| Compound | Symmetry | Case | Theory | Remark | Result |
|---|---|---|---|---|---|
| wurtzite AlN | P63mc | Mo on Al's site, charge +1, spin 1, about C3v symmetry, nucleus: Al with 4 N at 1.87 to 1.91 Å, 3.18 Å from the atom with the most spin, mean of 6 alike | HSE06 | the isotropic part lacks core polarization | isotropic component of the aluminum-27 hyperfine interaction 9.80 MHz; b(²⁷Al) = (A$_∥$ − A$_{iso}$)/2 1.02 MHz |
| reaction of CrO$_2$Cl$_2$ with SiHCl$_3$ to form CrO$_2$(SiCl$_3$)Cl and HCl in the gas phase | - | - | PBE0-D3(BJ) on a saddle from the learned potential OrbMol-v2 | not checked against measurements; DFT didn't confirm this saddle | electronic energy of the singlet transition state relative to the separated reactants 140.3 kJ mol⁻¹ |
| NiSi(010) (clean surface, Pnma indexing, b = shortest axis) | - | N atom (bonded to 2 C and Zr; one of 2 alike) of intact adsorbed Zr(NMe2)4, surface concentration Γ = 0.44 nm⁻² | r²SCAN ΔSCF on r²SCAN+rVV10 geometries | not checked against measurements; the thin slab distorts; the surface is metastable, as it has a lower form; partly dissociated, with a bond stretched by over 18% | N 1s binding energy plus the adsorbate-free surface's work function, minus the 1s binding energy of N bonded to 2 C and Zr in gas-phase Zr(NMe2)4 -0.15 eV; initial-state part of the N 1s shift (relative to N bonded to 2 C and Zr in gaseous Zr(NMe2)4, after adding the adsorbate-free surface's work function) 1.71 eV; final-state (screening) part of the N 1s shift (relative to N bonded to 2 C and Zr in gaseous Zr(NMe2)4, after adding the adsorbate-free surface's work function) -1.86 eV |
| GaN | - | substitutional Au on the Ga site, charge +1, spin 3/2, about C3v symmetry, nucleus: N with 4 Ga at 1.93 to 1.96 Å, 4.93 Å from the atom with the most spin, mean of 6 alike | PBEsol on HSE06 geometries | - | a$_{iso}$(¹⁴N) 0.92 MHz; ¹⁴N dipolar HFCC A$_{dip}$ (A∥ = A$_{iso}$ + 2A_dip) 0.61 MHz; ¹⁴N NQCC 0.15 MHz; local spin population from Voronoi analysis 0.035 electrons |
| clean C54-TiSi$_2$(001) | - | Hf atom (bonded to H, 3 N and C, and to 2 Si of the surface) of intact adsorbed HfCp(NMe2)3, surface concentration Γ = 0.64 nm⁻² | RPBE ΔSCF on r²SCAN+rVV10 geometries | not checked against measurements; the thin slab distorts; the surface is metastable, as it has a lower form; partly dissociated, with a bond stretched by over 18%; at best metastable, as a reacted form is lower; less sure for a transition metal in a compound | core-level Hf 4f7/2 binding-energy shift (relative to Hf bonded to 3 N and 5 C in gaseous HfCp(NMe2)3, after adding the adsorbate-free surface's work function) -1.40 eV |
| F/Si(100)-(2×1) (1 ML, one F per dimer atom) | - | Ta atom (bonded to 5 N, and to F of the surface) of intact adsorbed Ta(NMe2)5, surface concentration Γ = 0.85 nm⁻² | r²SCAN+rVV10 | at best metastable, as a reacted form is lower | minimum Ta–N bond length 1.98 angstrom; d$_{max}$(Ta–N) 2.38 angstrom; d(Ta–F_surf) 2.26 angstrom; height h above the top non-H atom of the adsorbate-free slab 2.2 angstrom |
| gold (111) surface, bare before adsorption, with 13.7 × 10¹⁴ F atoms/cm² adsorbed | - | A = 0.87 nm² per surface cell | r²SCAN+rVV10 | a rebuilt layer, which a real surface needn't reach; this method missed its lab check on level shifts | Φ 7.25 eV; Φ(modified) − Φ(unmodified) 1.98 eV |
| W-substituted rutile GeO$_2$ (P42/mnm) ([W] = 1.5×10²¹ cm⁻³, 4.17% of Ge sites) | - | periodic neutral dopants, r2SCAN lattice of the undoped material, dopant site symmetry mmm, SOC not included | TASK on r²SCAN geometries | not checked against measurements; another form is close in energy, and other methods may prefer it | calculated lowest majority-spin in-gap impurity band centre, E − E$_{VBM}$ 1.94 eV; calculated low-energy edge of the first majority-channel impurity band in the forbidden gap, referenced to the valence band edge 1.92 eV; calculated top of the lowest majority-spin impurity band in the gap above the valence band edge 1.95 eV; occupation of the lowest in-gap majority-spin impurity band 100 %; tungsten share of the lowest majority-spin impurity-derived band in the band gap 78 %; W neighbor projection of the lowest majority-spin in-gap impurity band 7 % |
| amorphous InGaZnO_x (In/Ga/Zn molar ratio 5/1/6) | - | O atom (bonded to 2 In and 2 Zn at 1.92 to 2.40 Å), undefected host, quenched structure no. 7 | HSE06 on r²SCAN geometries | such values missed their lab check; a learned potential made the glass | electric quadrupole coupling constant C_Q of the O-17 nucleus 4.90 MHz |
| HfO$_2$/SiO$_2$ on (001) Si$_{0.75}$Ge$_{0.25}$ coherently strained to silicon | - | added C atom (bonded to 3 H at 1.09 Å and 1 Si at 1.86 Å; 1.3 Å into the amorphous SiO2 from the Si0.75Ge0.25/SiO2 interface at the channel's lower face) at a Si dangling bond (backed by two Ge and one O) with added CH3 (charge 0; 1.1 Å into the amorphous SiO2 from the Si0.75Ge0.25/SiO2 interface at the channel's lower face) in a stack | HSE06 | one small model of the interface; the alloy is an ordered stand-in | carbon partial atomic charge (IAO scheme, ground state) -0.82 e |
| HfZrO$_4$ | No. 7 | O vacancy defect neighboring substitutional La on the Zr site, polar orthorhombic phase, Hf and Zr in alternate (001) planes, charge 0, spin 1/2, on the O site with 1 Hf and 2 Zr at a mean 2.11 Å, about C1 symmetry, nucleus: O with 2 Zr at 2.13 to 2.27 Å and 2 Hf at 2.14 to 2.17 Å, 2.17 Å from the atom with the most spin | HSE06 | - | smallest-magnitude principal value of the ¹⁷O hyperfine tensor -8.54 MHz; intermediate-magnitude principal value of the ¹⁷O hyperfine tensor -8.64 MHz; ¹⁷O principal hyperfine coupling constant (largest in magnitude) -11.8 MHz; core contribution to the ¹⁷O Fermi contact term 0.57 MHz |
| wurtzite BeO | P63mc | Mo migration by the interstitial mechanism, path: the lowest for long-range travel within one plane, charge +2 | r²SCAN | the supercell may bias an open shell's anisotropy; not checked against measurements | migration barrier at a hydrostatic volumetric strain of -1.5% 1.642 eV; migration barrier at a hydrostatic volumetric strain of +1.5% 1.675 eV; E$_m$ at -2% biaxial (001) in-plane strain 1.814 eV; E$_m$ at +2% biaxial (001) in-plane strain 1.530 eV; activation energy for migration in the most favorable orientation, uniaxially stressed along [100] to -1% strain 1.630 eV; activation energy for migration in the most favorable orientation, uniaxially stressed along [100] to +1% strain 1.601 eV |